First-principles data

dried amorphous SiO2 substrate with exposed, strained silicon sites and 1.4 × 10¹⁴ free OH groups per cm², C atom (in C4F6; bonded to 2 F and C, and to O of the surface) of reacted hexafluorobutadiene (inserted into a surface Si-O bond), coverage 0.69 per nm²
functional: r2SCAN ΔSCF on r2SCAN+rVV10 geometries
remark: its lab check passed, but had no case like this; one small patch, and a learned potential made the glass; the surface is metastable, as it has a lower form; other products may be lower
C 1s BE (vs. E_vac of the adsorbate-free surface, one-point calibration to experiment): 297.29 eV